Calculated properties

formula & space group & system & method & remark & ΔE_sub [eV] \\
\hline
ordered PbS₀.₂₅Se₀.₇₅ & P-1 & Sb_{S} defect, 1 in 4 & r2SCAN & doubtful & 2.12 \\
Zn₇S₄Se₃ & Cm & Cd_{Zn} defect (site 4 of 7), 1 in 14 & rev-vdW-DF2 & doubtful: it includes the strain energy of another functional's geometry & 0.50 \\
FeSb₂Se₄ & P-1 & As_{Se} defect (site 2 of 4), 1 in 16 & PET-OMat-S (machine-learned potential) & not the ground state & 0.59 \\
LiLa₂FeO₆ & R-3 & Hf_{La} defect, 1 in 8 & r2SCAN & not the ground state; doubtful & 0.62 \\
KNaCu₂Te₂ & P-3m1 & Sb_{Te} defect, 1 in 8 & BEEF-vdW & - & 1.20 \\
C15 TaV2 & Fd-3m & Sb substituting for V, 1 in 16 & vdW-DF-cx & doubtful: it includes the strain energy of another functional's geometry & -0.32 \\
Li₇TaO₆ & R3 & Co_{Li} defect (site 1 of 3), 1 in 14 & r2SCAN & - & 3.67 \\
BaIn₂Sb & P4mm & Ge_{In} defect, 1 in 16 & r2SCAN+SOC & doubtful: it includes the strain energy of another functional's geometry & 0.90 \\